r²SCAN+rVV10 gives the added Ga atom (originally bonded to 6 F) carrying 3 C2H5 (the surface has 3 F fewer) on (01-12) surface of GaF3 with one extra GaF3 unit (2.01 nm² cell) (remark: a state may be metastable) a Bader charge q of the gallium atom of 1.38 e, a combined Bader charge of the ligands of -0.89 e, an outward movement of the Ga atom of 1.31 angstrom, a shortest surface bond of the Ga atom of 2.00 angstrom and a no. of Ga-surface bonds left of 1.